DFT results

With LC-ωPBE-D3(BJ)/SMD//B3LYP-D4, we obtain for the aqueous cleavage of the Ga-P bond of Ga(OH)2(H2O)-PH2 (a cluster model of GaP) by water (2 further explicit waters, in pure water, hydrolysis) (remark: this method missed its lab check; in ωB97M-V/SMD it lies below a neighboring minimum, so is no barrier from that side; includes the metal's uptake of water; the metal may hold too few waters) a ΔG of TS2 vs. separated reactants (Ga–P cleavage, 25 °C) of 12.0 kJ mol⁻¹.
Calculations on the pre-reaction adduct for gas-phase formation of Mo(NH2)Cl4 and SiCl(NH2)3 from MoCl5 and Si(NH2)4 (doublet; second reactant: a molecular model of an amino group; surface modeled: silicon nitride) with PW6B95-D3(BJ)//ωB97X-D3(BJ) (remark: not checked against measurements) yield a relative enthalpy ΔH at 298 K (isolated reactants taken as zero) of -114.6 kJ mol⁻¹.
With r²SCAN, we obtain for the Σ65 (970)[001] symmetric tilt grain boundary in bcc Mo (remark: not checked against measurements) an ideal work of separation of 4.84 J m-2.
Calculations on cyclo[C(CH)CHCHCHCH](ads) + O(ads) → cyclo[C(C)CHCHCHCH](ads) + OH(ads) on Rh(111) with rev-vdW-DF2 (remark: this method missed its lab check) yield an activation barrier from reactants adsorbed at infinite separation of 1.36 eV.
With B2GP-PLYP-D3(BJ)//ωB97X-D3(BJ), we obtain for the gas-phase dissociation Cu(NEt2) → Cu + NEt2 (remark: not checked against measurements) a ΔE_diss(0 K) of 2.03 eV.
Calculations on the gas-phase reaction TiCl3(NHEt) → TiCl3(NH2) + C2H4 with PBE0-D3(BJ) yield a magnitude of the imaginary frequency at the transition state of 1682 cm^-1, a r‡(C···H), breaking of 1.288 Å, a r‡(N···C), breaking of 2.223 Å and a RTS(N-H) for bond formation of 1.522 Å.
Calculations on an isolated neutral He–Ga atom pair (collision: head-on, energy: CM frame, electronic state: lowest found) with scalar-relativistic r2SCAN (remark: not checked against measurements) yield a turning-point distance for a collision energy of 1000 eV of 0.2272 Å and a turning-point distance for a collision energy of 3000 eV of 0.128 Å.
With CCSD(T)//ωB97X-D3(BJ), we obtain for the gas-phase ion-pair formation e⁻ + GeF2Cl → GeFCl⁺ + F⁻ + e⁻ (remark: not checked against measurements) a thermochemical reaction threshold ΔE(0 K) of 10.47 eV.